Calculated properties

formula & space group & case & theory & remark & result \\
\hline
t-zirconia(100) & - & thickness t = 10.8 Å & PW91 & - & ionisation energy 5.71 eV \\
Cu$_4$Al$_3$ & R$\bar{3}$m & - & EAM (force field) & - & volume per atom 13.4 Å3/atom \\
rhombohedral CuMgO₃ & R-3, no. 148 & neutral magnesium vacancy (V_{Mg}), 40-atom cell, from the pure elements & r2SCAN & doubtful & formation enthalpy 8.23 eV \\
ordered Mg$_{0.8}$Zn$_{0.2}$S & C2/m & Va$_\text{S}^{×}$ (next to 5 Mg and 1 Zn), 30-atom simulation cell, with respect to the elemental phases & PBE+D3(BJ) & doubtful: it includes the strain energy of another functional's geometry & formation enthalpy 4.02 eV \\